DFT results

## Na4Si3Ge (Pmm2, no. 25)
DFT-PBEsol results
N(E) within ~0.2 eV of EF: 0.268 states/eV per atom

## FeMn3Ni3 (R3m, no. 160), under uniaxial strain of -1.6% in the [0001] direction
v2-sregTM results
N(E) within ~0.2 eV of EF: 1.478 states/eV per atom